## NaBeBO3 [P-1]
DFT (r2SCAN) results
V/N: 9.7 Å3/atom